{"compound": "ZnCoFe4O8", "space_group": "#216", "method": "r2SCAN", "volume per atom [A^3/atom]": 10.6}
{"compound": "Sm2Au2Hg", "space_group": "#127", "method": "r²SCAN+rVV10", "volume per atom [A^3/atom]": 23.8}
{"compound": "Hf3ZrN", "space_group": "#8", "method": "r2SCAN", "bulk modulus [GPa]": 137}
{"compound": "Ba24Cr7MoO48", "space_group": "#8", "method": "r2SCAN", "formation energy [eV atom⁻¹]": -2.65}
{"compound": "Ag32Zr8TeSe31", "space_group": "#8", "method": "HSEsol", "mass density [g/cm3]": 6.14, "energy above the lowest-energy combination of other phases [meV/atom]": 26}
{"compound": "D0a TiCu3", "system": "(0 2 1) surface plane", "method": "the study of adsorption in HSE06 (starting from r²SCAN's structures)", "HSE06 ΔE_ads(H) [eV]": -0.81}
{"compound": "half-Heusler DyPtBi", "method": "revTPSS", "mass density [g/cm3]": 12.79, "electronic density of states at the Fermi level N(EF) [per eV per atom]": 0.02}
{"compound": "Sc2TeS2", "space_group": "#71", "method": "evGW0", "calculated E_gap [eV]": 2.23}
{"compound": "BeCdSn2As4", "space_group": "I-4", "method": "HSE06", "calculated direct gap Eg^dir [eV]": 0.79, "calculated electronic band gap Eg with SOC included [eV]": 0.67}
{"compound": "AgInSeS", "space_group": "I212121", "method": "r²SCAN+rVV10", "formation energy [eV atom⁻¹]": -0.53}
{"compound": "MnGa2", "space_group": "#2", "method": "r2SCAN", "mass density [g/cm3]": 7.12, "energy above the lowest-energy combination of other phases [meV/atom]": 84, "cohesive energy [eV atom⁻¹]": 3.07, "electronic density of states at the Fermi level N(EF) [per eV per atom]": 0.46}
{"compound": "La4Ir2Br", "space_group": "R-3m", "method": "r²SCAN+rVV10", "interlayer sliding barrier [meV/Å²]": 6.09, "energy barrier for interlayer sliding at the more resistant gap if two exist [meV/Å²]": 6.09}
{"compound": "NaAgTe", "space_group": "#62", "method": "r²SCAN+rVV10", "net magnetization [μB/atom]": 0.00}
{"compound": "Mn6Co5In", "space_group": "#65", "method": "r2SCAN", "formation energy E_f of the most favorable swap defect between two different elements [eV]": -0.18}
{"compound": "Mg2Pd5Tl", "space_group": "#55", "method": "r2SCAN", "bulk modulus [GPa]": 128}
{"compound": "Cs3As2Br9", "space_group": "#164", "method": "r²SCAN+rVV10", "modulus of elasticity in shear [GPa]": 10, "tensile modulus [GPa]": 26}
{"compound": "zinc-blende InP", "space_group": "F-43m", "method": "HSEsol", "formation energy [eV atom⁻¹]": -0.32, "measured": "formation enthalpy = -88.7 kJ/mol, or -0.46 eV/atom (298 K)"}
{"compound": "MgSO4", "space_group": "#63", "method": "HSEsol", "calculated direct gap Eg^dir [eV]": 7.95, "mass density [g/cm3]": 3.06, "energy above the lowest-energy combination of other phases [meV/atom]": -75, "measured": "density = 2.96 g/cm³ (orthorhombic)"}
{"compound": "Zr3AuN", "space_group": "#63", "method": "r2SCAN", "volume per atom [A^3/atom]": 17.6}
{"compound": "Mg8Al", "space_group": "C2/m", "system": "(001) surface", "method": "r²SCAN+rVV10", "electron work function [eV]": 3.91}
{"compound": "MnSeO4", "space_group": "#62", "method": "r²SCAN+U+rVV10", "net magnetization [μB/atom]": 0.00}
{"compound": "CrMnB2", "space_group": "#38", "method": "r2SCAN", "volume per atom [A^3/atom]": 8.4}
{"compound": "M-SmTaO4", "method": "HSE06", "remark": "4f levels left out", "calculated E_gap [eV]": 5.70, "measured": "optical gap = 3.68 eV (diffuse reflectance)"}
{"compound": "WSb2O6", "space_group": "#2", "method": "r2SCAN", "mass density [g/cm3]": 6.77, "energy above the lowest-energy combination of other phases [meV/atom]": -23, "cohesive energy [eV atom⁻¹]": 5.18, "measured": "WSb2O6 (tungstibite, P21212): density = 6.9 g/cm³ (single crystal)"}